DFT results

Compound  Space group  Theory  Quasi-particle gap from single-shot GW [eV]
tetragonal RbClF  P4/mmm, tetragonal  G0W0 from r2SCAN  6.42